Computed values

When a Zn atom (bonded to 4 O; 2.20 Å from the defect) at an O vacancy (charge +2; the missing O was bonded to 1 In and 3 Zn; nearest metals Zn at 2.2 Å, Zn at 2.2 Å, In at 2.6 Å, Zn at 2.6 Å and Zn at 3.5 Å) in In-Zn-O in the amorphous phase (In:Zn at. ratio 1:3) is calculated with HSE06 on r²SCAN geometries (remark: such values missed their lab check; a learned potential made the glass), the ⁶⁷Zn NQCC (C_Q) is 20.9 MHz.
We ran r²SCAN+rVV10 on a wurtzite Al₀.₈₆Sc₀.₁₄N(0001) capacitor with Ti(0001) electrodes under short-circuit boundary conditions (8 cation planes thick, ordered alloy with zigzag chains of the rarer cation, hcp Ti strained to fit the film, single domain, at the interface that the polarization points toward) (remark: not checked against measurements; an interface reacted) and found that its interplanar distance from the film's interfacial cation layer to the nearest electrode plane is 2.57 Å, its rumpling of the electrode's first atomic plane is 0.98 Å, its net charge of the nearer electrode half by Bader partitioning, normalised to interface area is 1.42 e/nm², its mean Bader charge q_Bader of the film's outermost N is -2.34 e and its z(outermost N) − z(outermost cations) in the film (z pointing outward) is -0.21 Å.
We ran PBEsol on HSE06 geometries on a complex of a substitutional N impurity at the O site and a substitutional P impurity at the Si site in tetragonal HfSiO₄ (hafnium orthosilicate) [I4₁/amd, no. 141] (charge -1, spin 1/2, about C1 symmetry, nucleus: Hf with 8 O at 2.17 to 2.30 Å, with the most spin) (remark: hardly checked against measurements for such a metal; this charge is never the stable one; not a gapped ground state in this method; the orbital term is left out, and may be large; the isotropic part lacks core polarization) and found that its isotropic hyperfine coupling constant of ¹⁷⁷Hf is -56.6 MHz and its dipolar ¹⁷⁷Hf hyperfine coupling constant T (A∥ = a_iso + 2T) is -13.0 MHz.
When the reaction AlCH3(g) → AlCH3* (adsorption of a growth species) on H-covered GaN(000-1) (H on three top atoms in four, 1.05 nm² cell) is calculated with HSE06-D3(BJ)//r²SCAN+rVV10 (remark: not checked against measurements), the Ead (< 0 for a bound adsorbate) is -1.85 eV.
When a Zn atom (with a share of the trapped electrons; neighbours O at 1.95, 1.95 and 2.07 Å; nearest metal In at 2.68 Å; 1.95 Å from the defect) at an O vacancy (charge 0; the missing O was bonded to 2 In and 2 Zn; nearest metals In at 1.2 Å, Zn at 2.0 Å, In at 2.5 Å, Zn at 2.7 Å and Zn at 3.6 Å) in In-Zn-O in the amorphous phase (In:Zn at. ratio 1:5) is calculated with HSE06 on r²SCAN geometries (remark: such values missed their lab check; a learned potential made the glass), the ⁶⁷Zn NQCC (C_Q) is 18.7 MHz and the quadrupole asymmetry parameter η is 0.76.
We ran RPBE//r²SCAN+rVV10 on the reaction Cu(PMe3)* + I* → Cu vacancy + CuI(PMe3)(g) at a top Cu atom (originally bonded to 3 I) on CuI(110) surface (cell area 1.52 nm²) (remark: not checked against measurements; includes a rearrangement of the surface; the vacancy's form may be peculiar to r2SCAN+rVV10) and found that its desorption energy (E_des) of the etch product is 0.31 eV.
We ran PBE0-D3(BJ)//ωB97X-D3(BJ) on gas-phase abstraction from NiCl₂ by GeH₃ to form NiCl and GeH₃Cl (remark: the same calculation in ωB97M-V missed its lab check on activation energies) and found that its ΔH≠ at T = 298 K, doublet spin surface, step 1 of 2, relative to separated reactants is -150.9 kJ mol⁻¹.
When the gas-phase dissociative ionization e⁻ + Cr(CO)4(NMe3) → Cr(CO)3(NMe3)⁺ + CO + 2 e⁻ is calculated with B2GP-PLYP-D3(BJ)//ωB97X-D3(BJ) (remark: not checked against measurements; a ground state's spin is unsure), the thermochemical threshold at 0 K is 8.90 eV.
We ran rev-vdW-DF2 on Mg3 cluster adsorbed on monolayer MoTe₂ (lowest-energy structure found, unreacted with the surface) (remark: the same calculation in r2SCAN+rVV10 missed its lab check) and found that its energy gain per atom on clustering of isolated adatoms (positive if clustering is favourable) is 0.25 eV, its adatom detachment energy (one atom, final state an isolated adatom) is 0.50 eV, its energy per atom above the bulk-metal reference is 0.83 eV and its average energy per atom needed to remove all atoms of the cluster from the surface to vacuum as free atoms is 0.55 eV.
When a Si dangling bond (backed by three N) (charge -1; 5.2 Å into the amorphous Si3N4 from the interface at the N face (000-1) of Al0.25Ga0.75N; nearest its centre are Si at 0.0 Å, N at 1.8 Å and N at 1.8 Å) in a stack of Si₃N₄/Al₀.₂₅Ga₀.₇₅N (polar faces) is calculated with PBEsol on HSE06 geometries (remark: atoms' shifts narrowly missed their lab check; one small model of the interface), the defect-induced initial-state Si 2p core-level shift for one atom 3.5 Å from the defect center is -0.43 eV and the defect-induced initial-state N 1s core-level shift for one atom 3.6 Å from the defect center is -0.40 eV.
We ran LDA on rescaled PBEsol geometries on the surface step with line direction [011] on the (100) plane of cubic Co (cobalt metal) [Fm3̄m, no. 225] (no reconstruction, monolayer-high, from the (5 1̄ 1) vicinal surface with 6.1 Å wide terraces) (remark: such dipoles came out smaller than the few measured ones) and found that its step dipole moment per repeat unit (positive when it reduces the work function) is 0.080 D.
We ran RPBE ΔSCF on r²SCAN+rVV10 geometries on a C atom (bonded to 3 H and C; one of 6 alike) of intact adsorbed 2,2,6,6-tetramethyl-3,5-heptanedione (enol) on (2×2)-O_hcp/Ru(0001) at θ_O = 0.25 (coverage = 0.57/nm2) (remark: not checked against measurements) and found that its core-level C 1s binding-energy shift (relative to C bonded to 3 H and C in gaseous Hthd, a mean over 6 such atoms, after adding the adsorbate-free surface's work function) is -0.41 eV.
When a complex of a substitutional Si impurity at the Ga site and a P monovacancy in cubic gallium(III) phosphide (charge +1, spin 1/2, about Cs symmetry, nucleus: P with 1 Si at 2.29 Å and 3 Ga at 2.39 Å, 2.29 Å from the atom with the most spin, mean of 2 alike) is calculated with PBEsol on HSE06 geometries (remark: this charge is never the stable one; the isotropic part lacks core polarization; in a test radical the isotropic part was over 25% off the all-electron value), the isotropic ³¹P hyperfine coupling constant is 70.2 MHz and the b(³¹P) (A∥ = a + 2b) is 14.8 MHz.
When H at an interstitial site in c-boron nitride (M_tot = 0 μ_B at q = +1, M_tot = 1 μ_B at q = 0) is calculated with HISS (remark: such barriers missed their lab check, and real ones can be far lower), the classical barrier to electron trapping by the defect in charge state +1, from configuration-coordinate curves is 0.69 eV and the non-radiative electron-capture barrier by Marcus theory, starting from charge state +1 is 0.36 eV.
We ran r²SCAN on HSE06 geometries on a complex of a substitutional Cu impurity at the Zn site and a substitutional Si impurity at the Zn site in wurtzite zinc(II) oxide (charge +2, spin 1/2, about C1 symmetry, nucleus: Si with 4 O at 1.64 to 1.67 Å, part of the defect, 3.54 Å from the atom with the most spin) (remark: the isotropic part lacks core polarization) and found that its ²⁹Si a_iso is 0.52 MHz and its axial spin-dipolar term b of the ²⁹Si A-tensor (A∥ = a_iso + 2b) is -0.28 MHz.
When MoSSe bilayer (SMoSe/SeMoS from the bottom) with AbA AbA registry (8 GPa out-of-plane compression, bottom-to-top site notation, anions capitalized) is calculated with rev-vdW-DF2 (remark: not checked against measurements; sensitive to the choice of valence shells), the enthalpy relative to AbA BcB stacking is 322.94 meV per unit cell and the interlayer distance between facing atomic planes is 3.260 Å.
When Co on Ti's site in tetragonal SrTiO3 [I4/mcm] (charge -1, spin 2, about C1 symmetry, nucleus: Ti with 6 O at 1.87 to 2.06 Å, 3.88 Å from the atom with the most spin) is calculated with hybrid DFT (HSE06) (remark: hardly checked against measurements for such a metal; the ground state is unsure; some of the distortion may be the host's own), the ⁴⁷Ti Fermi contact term a_iso is -1.55 MHz and the ⁴⁷Ti anisotropic hyperfine coupling b (A∥ = a + 2b) is -0.25 MHz.
When an extra Hf atom in amorphous W4N (relaxed from the largest voids, mean over sites) is calculated with DFT (r2SCAN) (remark: a learned potential made the glass), the Bader charge of Hf at rest is 1.55 e, the atoms-in-molecules (AIM) volume of Hf at its stable site is 12.4 Å^3, the magnetic moment on Hf at its relaxed site is 0 μ_B and the distance from Hf to its nearest neighbor at rest is 2.15 Å.
When an ordered monolayer of the alcohol C8H18O (R-OH → RO* + ½ H2, R = octyl) on clean (100) facet of TiN (molecular coverage 4.48 nm⁻², 2 per periodic cell) is calculated with optB88-vdW on rev-vdW-DF2 geometries (remark: not checked against measurements), the ΔE_rxn per molecule (vs uncoated surface + gas, negative if favourable) is -2.28 eV.
We ran binary-encounter-Bethe (BEB) theory on G0W0 levels//ωB97X-D3(BJ) on gaseous Al(NMe3) (name: (trimethylamine)aluminium) (remark: not checked against measurements) and found that its incident electron energy at maximum ionization cross section is 58 eV.
We ran DFT (r2SCAN) on a complex of a substitutional B impurity at the Al site and an Al monovacancy in wurtzite aluminium nitride (charge -1, C1 symmetry, atom: the defect's B, with 4 N as neighbours) and found that its largest eigenvalue of the on-site force-constant matrix (all other atoms held fixed) is 20.1 eV/Å², its middle eigenvalue of the on-site force-constant matrix with all other atoms held fixed is 15.8 eV/Å² and its smallest eigenvalue of the on-site force-constant matrix with all other atoms held fixed is 12.5 eV/Å².
We ran RPBE//rev-vdW-DF2 on the bond-breaking step Al(C₂H₅)₂Cl* → Al(C₂H₅)Cl* + C₂H₅* on the Al/Cu-terminated (101) slab of θ-CuAl₂ (remark: the saddle is mainly another motion than the bond's breaking) and found that its barrier height from the adsorbed reactant to the transition state is 0.49 eV and its transition-state energy referenced to the vapor-phase reactant is 0.10 eV.
When an Al atom (bonded to 3 C, and to 3 W of the surface) of intact adsorbed AlEt3 on pristine W(110) (coverage = 0.88/nm2) is calculated with PBEsol ΔSCF on r²SCAN+rVV10 geometries (remark: not checked against measurements; at best metastable, as a reacted form is lower), the core-level Al 2p3/2 binding-energy shift (relative to Al bonded to 3 C in gaseous AlEt3, after adding the adsorbate-free surface's work function) is -1.60 eV.
When the gas-phase dissociative ionization e⁻ + GeMe3(NMe2) → GeMe3 + NMe2⁺ (rearranged) + 2 e⁻ is calculated with B2GP-PLYP-D3(BJ)//ωB97X-D3(BJ) (remark: not checked against measurements), the thermochemical threshold at 0 K is 9.02 eV.
When a substitutional Os impurity at the In site in bixbyite indium sesquioxide [Ia3̄, no. 206] (charge +1, spin 1, on the In site with 6 O at a mean 2.18 Å, about Ci symmetry, nucleus: In with 6 O at 2.12 to 2.29 Å, 3.36 Å from the atom with the most spin, mean of 2 alike) is calculated with hybrid DFT (HSE06) (remark: the isotropic part lacks core polarization), the smallest-magnitude principal value of the ¹¹⁵In hyperfine tensor is 105 MHz, the intermediate-magnitude principal value of the ¹¹⁵In hyperfine tensor is 105 MHz and the A(¹¹⁵In) principal value (largest in magnitude) is 115 MHz.
We ran transition-state theory with Eckart tunneling on ωB97M-V//ωB97X-D3(BJ) on the homogeneous gas-phase protolytic reaction between Al(CH₃)₂Cl and CH₃CH₂OH producing Al(CH₃CH₂O)(CH₃)Cl and CH₄ (remark: this method missed its lab check on rates; overstated, as the saddle lies below the reactants) and found that its log₁₀[k∞(100 °C)/(cm³ molec⁻¹ s⁻¹)] is -12.2, its log₁₀[k∞(200 °C)/(cm³ molec⁻¹ s⁻¹)] is -12.8, its log₁₀[k∞(300 °C)/(cm³ molec⁻¹ s⁻¹)] is -13.1 and its log₁₀[k∞(400 °C)/(cm³ molec⁻¹ s⁻¹)] is -13.4.
When a substitutional Fe impurity at the Ge site in rutile germanium oxide (charge -1, spin 5/2, about D2h symmetry, nucleus: Ge with 6 O at 1.83 to 1.92 Å, 3.44 Å from the atom with the most spin, mean of 4 alike) is calculated with hybrid DFT (HSE06) (remark: the isotropic part lacks core polarization), the ⁷³Ge Fermi contact hyperfine interaction is -0.60 MHz and the anisotropic ⁷³Ge hyperfine coupling constant b (A∥ = a + 2b) is -0.10 MHz.
When the reaction P(CH₃)₂* → PCH₃* + CH₃* on Al/Cu-terminated η2-CuAl(001) (axes b < c < a) is calculated with rev-vdW-DF2 (remark: this method missed its lab check), the barrier height from the adsorbed reactant to the transition state is 1.77 eV.
We ran r²SCAN with a full core hole on an O atom (of a hydroxyl; neighbours Zn at 2.01 Å (which has 5 O), Zn at 2.01 Å (4 O), Zn at 2.02 Å (4 O); H at 0.971 Å; 0.97 Å from the defect) at interstitial H (charge +1; as a hydroxyl; nearest metals Zn at 2.2 Å, Zn at 2.4 Å, Zn at 2.4 Å, Zn at 2.5 Å and Zn at 3.2 Å) in amorphous In-Ga-Zn oxide (In:Ga:Zn = 2:1:3) (1 eV broadening, energy scale calibrated to ZnO's measured peak) (remark: such values missed their lab check; a learned potential made the glass; includes a lasting rearrangement of the glass) and found that its O K-edge absorption onset at a cross section of 0.25 Mb is 533.65 eV, its O K-edge XAS centroid (528–548 eV) is 539.82 eV, its E_peak (O K-edge XAS, peak 1 of 2) is 535.4 eV and its absorption peak position E_peak at the O K edge (peak 2 of 2) is 538.3 eV.
We ran harmonic transition-state theory on RPBE//rev-vdW-DF2 on the reaction CH2C(O)CHC(O)O* → CHC(O)CHC(O)O* + H* on Pt(111) and found that its base-10 logarithm of the forward reaction rate constant in s⁻¹ at 200 °C is 2.3, its base-10 logarithm of the forward reaction rate constant in s⁻¹ at 300 °C is 4.2, its base-10 logarithm of the forward reaction rate constant in s⁻¹ at 400 °C is 5.5 and its common logarithm of the rate constant of the back reaction in s⁻¹ per site, at 300 °C and unit coverages is 6.8.
We ran HISS on Ni on Y's site in cubic Y2O3 [Ia-3] (on the Y site with 6 O neighbours at a mean 2.28 Å, net spin 0 μB at charge +1 and 1 μB at charge 0) (remark: a lower electronic state was found; the host also self-traps holes; such barriers missed their lab check, and real ones can be far lower) and found that its hole capture barrier Eb (classical, CCD, initial charge state q = 0) is 0.02 eV and its Marcus barrier for hole capture in charge state 0 is 0.02 eV.
We ran ωB97M-V//r²SCAN+rVV10 on the reaction Sn* + 4 F* + 2 NH3(g) → Sn vacancy + SnF4(NH3)2(g) at a top Sn atom (originally bonded to 5 O and 1 F) on fluorinated rutile SnO2(110), with 9.3 F per nm² (1.29 nm² cell) (remark: not checked against measurements; sensitive to the slab's thickness) and found that its overall energy of reaction per atom etched is 3.58 eV.